Calculated properties

compound & space group & system & functional & remark & work function φ [eV] \\
\hline
CeO & Fm-3m & (001) surface, 7.4 Å film & DFT-PBEsol & - & 2.22 \\
InSbTe3 & P2/m & sheet, 2 layers thick & DFT (LDA) & doubtful & 5.35 \\
Mn2Ga5 & P4/mbm & (100)-oriented surface, 13.0 Å thin film & DFT-r2SCAN & - & 4.18 \\
Ga5Ge & Cmmm & (010)-oriented surface, 6.0 Å thin film & DFT (LDA) & - & 4.65 \\